We ran r2SCAN meta-GGA on chromium phosphide in P-6m2 and found that its mean Bader charge (Cr) is 0.81 e and its mean Bader charge (P) is -0.81 e. When Y8CuAs3Te4 in R-3m is calculated with r2SCAN+rVV10, the mean Bader charge (Y) is 1.71 e, the mean Bader charge (Cu) is -2.02 e, the mean Bader charge (As) is -1.97 e and the mean Bader charge (Te) is -1.44 e. We ran r2SCAN meta-GGA on Mg3TiTa3N8 in R-3m and found that its mean Bader charge (Mg) is 1.73 e, its mean Bader charge (Ti) is 2.04 e, its mean Bader charge (Ta) is 2.50 e and its mean Bader charge (N) is -1.84 e. When Zr4TiGa3 in Pmm2 is calculated with r2SCAN meta-GGA, the mean Bader charge (Zr) is 1.11 e, the mean Bader charge (Ti) is -0.09 e and the mean Bader charge (Ga) is -1.45 e.